DFT results

## rhombohedral Bi2Te3 in R-3m, #166, Ru_i defect
r²SCAN+rVV10 results
ruthenium Bader net charge at a total defect charge of +3: 0.20 e
ruthenium Bader net charge at a total defect charge of +2: 0.07 e
ruthenium Bader net charge at a total defect charge of +1: 0.02 e
ruthenium Bader net charge at a total defect charge of 0: -0.03 e
ruthenium Bader net charge at a total defect charge of -2: -0.36 e